When SrFeRhO6 (P312) is calculated with r2SCAN+U, the calculated direct band gap is 0.41 eV.

When LaPdGe2 (Cmcm) is calculated with r2SCAN, the interband part of Im ε(ω) at a photon energy of 3 eV is 12 and the interband part of Im ε(ω) at a photon energy of 5 eV is 8.3.